Simulation summary

r2SCAN+rVV10 predicts that a film of Al(100) (Fm-3m) on 4H SiC(10-10) has a shortest film–substrate distance of 1.96 Å and an interface dipole potential step ΔV of -0.367 eV.
r2SCAN+rVV10 predicts that a film of TiAlN2(110) (P4/mmm) [rock salt (100)] on YF3(010) (Pnma) has a shortest film–substrate distance of 1.92 Å and an interface dipole potential step ΔV of 0.180 eV.